{"compound": "La2Pd3Al2", "space_group": "Cmcm", "method": "r2SCAN meta-GGA", "number of 5d electrons per lanthanum atom in filled states": 2.0, "occupied La 5d band center relative to the Fermi level [eV]": -2.49, "number of 4f electrons per lanthanum atom in filled states": 0.2, "occupied La 4f band center relative to the Fermi level [eV]": -2.13, "number of 4d electrons per palladium atom in filled states": 9.3, "occupied Pd 4d band center relative to the Fermi level [eV]": -3.47}
{"compound": "cubic ZnRu2Mo", "space_group": "Fm-3m", "method": "r2SCAN meta-GGA", "number of 4d electrons per molybdenum atom in filled states": 5.1, "occupied Mo 4d band center relative to the Fermi level [eV]": -3.71, "number of 4d electrons per ruthenium atom in filled states": 7.4, "occupied Ru 4d band center relative to the Fermi level [eV]": -2.93, "number of 3d electrons per zinc atom in filled states": 9.9, "occupied Zn 3d band center relative to the Fermi level [eV]": -7.40}
{"compound": "orthorhombic AlRh2", "space_group": "Pnma", "method": "r2SCAN meta-GGA", "number of 4d electrons per rhodium atom in filled states": 8.3, "occupied Rh 4d band center relative to the Fermi level [eV]": -2.65, "number of 3p electrons per aluminum atom in filled states": 2.0, "occupied Al 3p band center relative to the Fermi level [eV]": -3.83}
{"compound": "triclinic C10H8N2O7P2Sn3", "space_group": "P-1", "method": "r2SCAN+rVV10", "number of 2p electrons per nitrogen atom in filled states": 3.2, "nitrogen 2p band centre (filled states only, valence band top at zero) [eV]": -4.82, "number of 1s electrons per hydrogen atom in filled states": 0.6, "hydrogen 1s band centre (filled states only, valence band top at zero) [eV]": -6.66, "number of 5s electrons per tin atom in filled states": 1.6, "tin 5s band centre (filled states only, valence band top at zero) [eV]": -4.28}
{"compound": "ZrRh5In4", "space_group": "P4/mmm", "method": "r2SCAN meta-GGA", "number of 4d electrons per zirconium atom in filled states": 2.8, "occupied Zr 4d band center relative to the Fermi level [eV]": -3.33, "number of 4d electrons per rhodium atom in filled states": 8.5, "occupied Rh 4d band center relative to the Fermi level [eV]": -2.70, "number of 5s electrons per indium atom in filled states": 1.0, "occupied In 5s band center relative to the Fermi level [eV]": -6.97}
{"compound": "monoclinic Ba4Se2IBr", "space_group": "P2/m", "method": "r2SCAN+rVV10", "number of 4p electrons per bromine atom in filled states": 5.8, "occupied Br 4p band center relative to the Fermi level [eV]": -6.19}
{"compound": "orthorhombic Ag3NaCl6", "space_group": "Cmmm", "method": "r2SCAN+rVV10", "number of 4d electrons per silver atom in filled states": 9.6, "occupied Ag 4d band center relative to the Fermi level [eV]": -3.23, "number of 3p electrons per chlorine atom in filled states": 5.5, "occupied Cl 3p band center relative to the Fermi level [eV]": -2.91}
{"compound": "triclinic C7H17Cl2F3N2O4Pt", "space_group": "P-1", "method": "r2SCAN+rVV10", "number of 2p electrons per carbon atom in filled states": 2.6, "carbon 2p band centre (filled states only, valence band top at zero) [eV]": -5.51, "number of 2p electrons per oxygen atom in filled states": 4.8, "oxygen 2p band centre (filled states only, valence band top at zero) [eV]": -3.99, "number of 3p electrons per chlorine atom in filled states": 5.5, "chlorine 3p band centre (filled states only, valence band top at zero) [eV]": -1.85}
{"compound": "tetragonal Zn3RhY4", "space_group": "P4/mmm", "method": "r2SCAN meta-GGA", "number of 4d electrons per yttrium atom in filled states": 2.4, "occupied Y 4d band center relative to the Fermi level [eV]": -1.89, "number of 4d electrons per rhodium atom in filled states": 8.4, "occupied Rh 4d band center relative to the Fermi level [eV]": -2.35, "number of 3d electrons per zinc atom in filled states": 9.9, "occupied Zn 3d band center relative to the Fermi level [eV]": -7.24}
{"compound": "tetragonal VTi3Sr4O12", "space_group": "I4/mmm", "method": "r2SCAN+U", "number of 3d electrons per titanium atom in filled states": 1.9, "titanium 3d band centre (filled states only, valence band top at zero) [eV]": -4.53, "number of 3d electrons per vanadium atom in filled states": 2.9, "vanadium 3d band centre (filled states only, valence band top at zero) [eV]": -3.82, "number of 2p electrons per oxygen atom in filled states": 5.1, "oxygen 2p band centre (filled states only, valence band top at zero) [eV]": -3.47}
{"compound": "tetragonal NiK2O2", "space_group": "I4/mmm", "method": "r2SCAN+U", "number of 3p electrons per potassium atom in filled states": 6.0, "potassium 3p band centre (filled states only, valence band top at zero) [eV]": -12.06, "number of 3d electrons per nickel atom in filled states": 8.2, "nickel 3d band centre (filled states only, valence band top at zero) [eV]": -2.51, "number of 2p electrons per oxygen atom in filled states": 5.1, "oxygen 2p band centre (filled states only, valence band top at zero) [eV]": -1.41}
{"compound": "tetragonal RuNi4Sc5", "space_group": "P4/mmm", "method": "r2SCAN meta-GGA", "number of 3d electrons per scandium atom in filled states": 1.9, "occupied Sc 3d band center relative to the Fermi level [eV]": -2.18, "number of 3d electrons per nickel atom in filled states": 8.9, "occupied Ni 3d band center relative to the Fermi level [eV]": -2.06, "number of 4d electrons per ruthenium atom in filled states": 7.6, "occupied Ru 4d band center relative to the Fermi level [eV]": -2.09}
{"compound": "monoclinic BiCs3F", "space_group": "P21/c", "method": "r2SCAN+rVV10", "number of 2p electrons per fluorine atom in filled states": 5.8, "fluorine 2p band centre (filled states only, valence band top at zero) [eV]": -5.19}
{"compound": "tetragonal Ir2TaHf", "space_group": "P4/mmm", "method": "r2SCAN meta-GGA", "number of 5d electrons per hafnium atom in filled states": 3.0, "occupied Hf 5d band center relative to the Fermi level [eV]": -3.15, "number of 5d electrons per tantalum atom in filled states": 3.9, "occupied Ta 5d band center relative to the Fermi level [eV]": -3.22, "number of 5d electrons per iridium atom in filled states": 7.9, "occupied Ir 5d band center relative to the Fermi level [eV]": -3.51}
{"compound": "monoclinic NpPaCa2O8", "space_group": "P2/m", "method": "r2SCAN meta-GGA", "number of 5f electrons per neptunium atom in filled states": 3.6, "neptunium 5f band centre (filled states only, valence band top at zero) [eV]": -2.15, "number of 2p electrons per oxygen atom in filled states": 4.7, "oxygen 2p band centre (filled states only, valence band top at zero) [eV]": -2.22}
{"compound": "monoclinic In2FeLa8", "space_group": "C2/m", "method": "r2SCAN meta-GGA", "number of 5d electrons per lanthanum atom in filled states": 2.3, "occupied La 5d band center relative to the Fermi level [eV]": -1.26, "number of 4f electrons per lanthanum atom in filled states": 0.1, "occupied La 4f band center relative to the Fermi level [eV]": -0.90, "number of 3d electrons per iron atom in filled states": 6.8, "occupied Fe 3d band center relative to the Fermi level [eV]": -1.80}
{"compound": "trigonal RhCaSbO6", "space_group": "P-31c", "method": "r2SCAN meta-GGA", "number of 4d electrons per rhodium atom in filled states": 6.7, "occupied Rh 4d band center relative to the Fermi level [eV]": -4.08, "number of 5s electrons per antimony atom in filled states": 0.7, "occupied Sb 5s band center relative to the Fermi level [eV]": -8.21, "number of 5p electrons per antimony atom in filled states": 1.0, "occupied Sb 5p band center relative to the Fermi level [eV]": -5.19}
{"compound": "triclinic SnNi8As2", "space_group": "P-1", "method": "r2SCAN meta-GGA", "number of 4s electrons per arsenic atom in filled states": 1.6, "occupied As 4s band center relative to the Fermi level [eV]": -12.77, "number of 4p electrons per arsenic atom in filled states": 3.8, "occupied As 4p band center relative to the Fermi level [eV]": -5.47}
{"compound": "hexagonal IrCo5", "space_group": "P-62m", "method": "r2SCAN meta-GGA", "number of 3d electrons per cobalt atom in filled states": 7.7, "occupied Co 3d band center relative to the Fermi level [eV]": -2.65, "number of 5d electrons per iridium atom in filled states": 8.1, "occupied Ir 5d band center relative to the Fermi level [eV]": -3.59}
{"compound": "orthorhombic Eu2SrNa3Sb3", "space_group": "Amm2", "method": "r2SCAN+rVV10", "number of 5d electrons per europium atom in filled states": 1.4, "number of 4f electrons per europium atom in filled states": 7.0, "occupied Eu 4f band center relative to the Fermi level [eV]": -0.31, "number of 5s electrons per antimony atom in filled states": 1.6, "occupied Sb 5s band center relative to the Fermi level [eV]": -9.14, "number of 5p electrons per antimony atom in filled states": 4.4}
{"compound": "orthorhombic Co3Mn5", "space_group": "Cmmm", "method": "r2SCAN meta-GGA", "number of 3d electrons per manganese atom in filled states": 5.7, "occupied Mn 3d band center relative to the Fermi level [eV]": -2.76, "number of 3d electrons per cobalt atom in filled states": 7.9, "occupied Co 3d band center relative to the Fermi level [eV]": -1.98}
{"compound": "PdPtCu2", "space_group": "P4/mmm", "method": "r2SCAN meta-GGA", "number of 4d electrons per palladium atom in filled states": 9.4, "occupied Pd 4d band center relative to the Fermi level [eV]": -2.66, "number of 5d electrons per platinum atom in filled states": 9.2, "occupied Pt 5d band center relative to the Fermi level [eV]": -2.83, "number of 3d electrons per copper atom in filled states": 9.7, "occupied Cu 3d band center relative to the Fermi level [eV]": -2.23}
{"compound": "tetragonal AlPd7P2Te2", "space_group": "I4/mmm", "method": "r2SCAN meta-GGA", "number of 4d electrons per palladium atom in filled states": 9.2, "occupied Pd 4d band center relative to the Fermi level [eV]": -3.52, "number of 3p electrons per aluminum atom in filled states": 2.0, "occupied Al 3p band center relative to the Fermi level [eV]": -3.91, "number of 3p electrons per phosphorus atom in filled states": 3.4, "occupied P 3p band center relative to the Fermi level [eV]": -4.10}
{"compound": "JBW zeolite silicon dioxide", "method": "r2SCAN meta-GGA", "number of 3p electrons per silicon atom in filled states": 0.9, "silicon 3p band centre (filled states only, valence band top at zero) [eV]": -4.79, "number of 2p electrons per oxygen atom in filled states": 5.2, "oxygen 2p band centre (filled states only, valence band top at zero) [eV]": -2.91}